Calculated properties

Within HSE06+D3, BiBr2F (Pmmn) is found to have a magnetic moment per atom of 0.0 μB/atom.
Li2 Ni1 Si1 (R3̄m, #166) was studied in r²SCAN, where its magnetic moment per atom equals 0.0 μB/atom.
Within PBEsol, α-quartz-type boron arsenate is found to have a magnetic moment per atom of 0.0 μB/atom.
Within PBE0, lithium orthoniobate (Pmn2₁, #31) is found to have a magnetic moment per atom of 0.0 μB/atom.
Pt4CdInSi (P4/mmm) was studied in PBEsol, where its magnetic moment per atom equals 0.0 μB/atom.
HgTe2O5 (P21) was studied in r²SCAN+rVV10, where its magnetic moment per atom equals 0.0 μB/atom.
Within r²SCAN, C1 Hf3 Sc1 Ti2 (R3m, #160) is found to have a magnetic moment per atom of 0.0 μB/atom.
K1 Li1 O1 (P6₃/mmc, #194) was studied in PBE, where its magnetic moment per atom equals 0.0 μB/atom.
Within r²SCAN, As2 Au3 Na3 (R3̄m, #166) is found to have a magnetic moment per atom of 0.0 μB/atom.
PbSn(AsO4)2 (C2/m) was studied in r²SCAN, where its magnetic moment per atom equals 0.0 μB/atom.
Cr2S2IBr (Pmm2) was studied in r²SCAN+rVV10 (remark: the magnetic order is undecided), where its magnetic moment per atom equals 1.0 μB/atom.
NaLiZrF6 (P-31m) was studied in r²SCAN, where its magnetic moment per atom equals 0.0 μB/atom.
Ca7 Mg6 Si14 (P6/mmm, #191) was studied in r²SCAN, where its magnetic moment per atom equals 0.0 μB/atom.
Within r²SCAN, B2 Ba1 F2 O3 (P321, #150) is found to have a magnetic moment per atom of 0.0 μB/atom.
I1 Ni1 Se1 (Pmmn, #59) was studied in r²SCAN+rVV10, where its magnetic moment per atom equals 0.0 μB/atom.
Within r²SCAN+rVV10, BiSbCl6 (Fddd) is found to have a magnetic moment per atom of 0.0 μB/atom.
Within r²SCAN, Ag1 As1 Ca1 (P6̄2m, #189) is found to have a magnetic moment per atom of 0.0 μB/atom.
Within r²SCAN+rVV10, BaCuBr3 (Ama2) is found to have a magnetic moment per atom of 0.0 μB/atom.
Within r²SCAN+rVV10, Br2 Co1 Se1 (Immm, #71) is found to have a magnetic moment per atom of 0.0 μB/atom.
Within r²SCAN+D4, Ac2 Cl1 Te3 (P2₁/c, #14) is found to have a magnetic moment per atom of 0.0 μB/atom.
Within optB86b-vdW, sodium antimony disulfide (R3̄m, #166) is found to have a magnetic moment per atom of 0.0 μB/atom.
double perovskite Ba₂YSbO₆ was studied in r²SCAN+rVV10, where its magnetic moment per atom equals 0.0 μB/atom.
SrCuSi (P63/mmc) was studied in PBE, where its magnetic moment per atom equals 0.0 μB/atom.
B2 N2 Th1 Y1 (Amm2, #38) was studied in r²SCAN, where its magnetic moment per atom equals 0.0 μB/atom.
Within r²SCAN, C1 La1 Pt1 (P4/mmm, #123) is found to have a magnetic moment per atom of 0.0 μB/atom.
Hf3 Sc1 Si4 (Pm, #6) was studied in r²SCAN+rVV10, where its magnetic moment per atom equals 0.0 μB/atom.
Within r²SCAN, La4 Pa1 Ru2 (C2/c, #15) is found to have a magnetic moment per atom of 0.0 μB/atom.
Within rev-vdW-DF2, Br6 Cl2 Pb1 Sc2 (P2, #3) is found to have a magnetic moment per atom of 0.0 μB/atom.
Within r²SCAN+rVV10, Au1 Br2 Cl1 (I4/mcm, #140) is found to have a magnetic moment per atom of 0.0 μB/atom.
KAgTe (Pnma) was studied in r²SCAN+rVV10, where its magnetic moment per atom equals 0.0 μB/atom.
barium sulfate (I4₁/amd, #141) was studied in r²SCAN, where its magnetic moment per atom equals 0.0 μB/atom.
Within r²SCAN, Hg2 In1 K1 O4 (C2/m, #12) is found to have a magnetic moment per atom of 0.0 μB/atom.